Computed values

crystal & space group & system & method & remark & result \\
\hline
zeta-Nb2O5 & - & niobium-site boron & DFT (r2SCAN) & this charge state isn't settled & closest boron–oxygen distance, charge state +4 1.46 Å; off-center distance of the B dopant, charge state +4 1.68 Å \\
orthorhombic perovskite ZrPbO3 & Pbam & boron at an interstitial site & DFT (r2SCAN) & this charge state isn't settled & closest boron–oxygen distance, charge state -3 1.46 Å; closest boron–oxygen distance, charge state -5 1.49 Å \\